Simulation summary

At the DFT (r2SCAN) level, Ni3Ti2 (Cmcm, orthorhombic) (+3% uniaxial strain along [100]) shows a V/N of 12.8 A^3/atom.